The (010) surface of K2PbSSe in P21/m (4.3 Å film) was studied in DFT (PBEsol), where its E_vac − E_CBM equals 1.7 eV.

Within DFT (r2SCAN), triclinic Au₂BaS₃SeSi in P1 is found to have a ΔHf of -1.0 eV per atom.

rhombohedral Au₂Cu₃ (0001) in R3̄m (slab thickness = 7.1 Å) was studied in r²SCAN+rVV10 (remark: doubtful), where its workfunction equals 4.8 eV.

Within MACE-MPA-0+D3(BJ) (machine-learned potential), monoclinic tungsten sulfoselenide in Cm is found to have a mean atomic volume of 19 Å^3/atom.

Ba substituting for K (site 1 of 2) in Cs3RbK2Sb2 in P3m1 (1 in 8) was studied in DFT (LDA) (remark: doubtful), where its total spin moment per cell equals 0.000 μ_B and its maximum spin magnetic moment on a single atom equals 0.000 μ_B.

Si substituting for In (next to 4 N) in In4N3As in Cm (1 in 16) was studied in hybrid DFT (HSE06), where its electronic density of states near the Fermi level (within about 0.4 eV) equals 0.072 states/eV per atom.

An Al-on-Ni substitution (Al_Ni) in tetragonal AsGeNiZr in P4/nmm (1 out of 8) was studied in DFT (PBEsol), where its electronic density of states near the Fermi level (within about 0.4 eV) equals 0.479 states/eV per atom.

monoclinic NbPt₂W in C2/m was studied in SCAN, where its calculated electronic band gap equals 0.0 eV.

Within DFT (PBEsol), tetragonal CuNi₄Pt₅ in P4/mmm is found to have a bulk modulus B0 of 245 GPa.

Within DFT (r2SCAN), rhombohedral Ga₄HgP₄Se (112̄0) in R3m (slab thickness = 7.8 Å) is found to have an E_vac − E_VBM of 5.7 eV.

tetragonal AgAuCaPd (100) in I4̄m2 (slab thickness = 6.3 Å) was studied in hybrid DFT (HSE06), where its calculated electronic band gap equals 0.0 eV.

A (101̄0)-oriented slab of AgHf₆Sb₂ (thickness ≈ 13 Å, indices referred to the ordered cell) was studied in hybrid DFT (HSE06), where its electronic density of states near the Fermi level (within about 0.2 eV) equals 0.606 states/eV per atom.

Within GW (G0W0@HSE06), CsRb3Ca2H8 in Amm2 is found to have a calculated electronic band gap of 5.9 eV.

Neutral interstitial Li (Liᵢ) in monoclinic Pb₄S₅Se₂Sn₃ in Cm (42-site supercell, all Δμ = 0 relative to the elemental phases) was studied in PET-MAD-S 1.6 (machine-learned potential), where its formation energy equals -0.9 eV.

A two-dimensional (2D) nanosheet of monoclinic Hf₂S₃Se₅Ta₂ in Pm (1 monolayer) was studied in DFT (LDA) (remark: doubtful), where its workfunction equals 5.4 eV.

A two-dimensional (2D) nanosheet of monoclinic I₄MoOTl in C2 (3 monolayers) was studied in DFT (LDA) (remark: not the ground state), where its magnetic moment per atom equals 0.1 μ_B/atom.